{"compound": "Sc₃Co₂In₄", "space_group": "P6̄, No. 174", "system": "substitutional Mn on the Co site (6-fold site), site fraction 1/6", "method": "r²SCAN", "density of states within about 0.4 eV of the Fermi level [states/eV per atom]": 0.461, "spin polarisation near the Fermi level [%]": -22.54, "net spin moment of the cell [μB]": 6.372, "largest spin moment on one atom [μB]": 4.002}
{"compound": "TaNb₂Ru₅", "space_group": "Pbam, No. 55", "system": "substitutional Ti on the Ta site, site fraction 1/4", "method": "GGA-PBEsol", "density of states within about 0.4 eV of the Fermi level [states/eV per atom]": 0.601}
{"compound": "Mo₄Cr₅", "space_group": "I4/mmm, No. 139", "method": "r²SCAN", "density of states within about 0.4 eV of the Fermi level [states/eV per atom]": 0.726}
{"compound": "MnCoPd3Ni3", "space_group": "P4mm", "system": "Li substituting for Ni (next to 2 Co, 2 Mn, 6 Ni and 2 Pd), 1 in 12", "method": "r²SCAN", "remark": "doubtful", "density of states within about 0.4 eV of the Fermi level [states/eV per atom]": 0.702}
{"compound": "TaMoSSe₃", "space_group": "P3m1, No. 156", "method": "optB88-vdW", "density of states within about 0.4 eV of the Fermi level [states/eV per atom]": 0.359}
{"compound": "Pt4SSe4Te3", "space_group": "Cm", "system": "neutral S-on-Pt antisite (next to 5 Se and 1 Te), 24-atom cell", "method": "r2SCAN+rVV10", "density of states within about 0.4 eV of the Fermi level [states/eV per atom]": 0.260}
{"compound": "WSi₄C₅", "space_group": "R3m, No. 160", "system": "substitutional Sn on the Si site (site 4 of 4), site fraction 1/16", "method": "HSE", "remark": "doubtful: the cells may differ in a second way, such as a distortion that only some of them made, so their differences needn't come from the stated change", "density of states within about 0.4 eV of the Fermi level [states/eV per atom]": 0.174}
{"compound": "Sc₃RuAl₃Sn₂", "space_group": "P6̄2m, No. 189", "system": "substitutional W on the Sc site, site fraction 1/9", "method": "HISS+SOC", "density of states within about 0.4 eV of the Fermi level [states/eV per atom]": 0.180}
{"compound": "SrCu₂Al₃", "space_group": "Cmcm, No. 63", "system": "substitutional Sn on the Al site (7-fold site), site fraction 1/12", "method": "GGA-PBEsol", "density of states within about 0.4 eV of the Fermi level [states/eV per atom]": 0.232}
{"compound": "CaAu4Ag2", "space_group": "I4/mmm", "method": "r²SCAN", "density of states within about 0.4 eV of the Fermi level [states/eV per atom]": 0.317}
{"compound": "SnSi3C2Ge2", "space_group": "P3m1", "system": "Al substituting for Si (next to 3 C and 1 Ge), 1 in 12", "method": "GGA-PBEsol", "density of states within about 0.4 eV of the Fermi level [states/eV per atom]": 0.089}
{"compound": "Mg₂Cu₃P", "space_group": "P6₃/mmc, No. 194", "method": "HSE", "density of states within about 0.4 eV of the Fermi level [states/eV per atom]": 0.150}
{"compound": "SnGe4Si", "space_group": "Pm", "method": "HLE17", "density of states within about 0.4 eV of the Fermi level [states/eV per atom]": 0.041}
{"compound": "Nb₃Ag₂", "space_group": "Fmmm, No. 69", "method": "GGA-PBEsol", "density of states within about 0.4 eV of the Fermi level [states/eV per atom]": 0.647, "shear modulus (Hill average) [GPa]": 63.75, "Young's modulus (Hill average) [GPa]": 169.2, "Poisson's ratio (Hill average)": 0.327, "longitudinal speed of sound in a polycrystal [km/s]": 5.098, "transverse speed of sound in a polycrystal [km/s]": 2.585}
{"compound": "alpha-MoB₂", "system": "substitutional Se on the B site, with 12.5% selenium", "method": "MS1", "density of states within about 0.4 eV of the Fermi level [states/eV per atom]": 0.278}
{"compound": "TiTa2Mo3", "space_group": "P4/mmm", "system": "neutral Ti vacancy, 24-atom cell", "method": "r²SCAN", "density of states within about 0.4 eV of the Fermi level [states/eV per atom]": 1.032}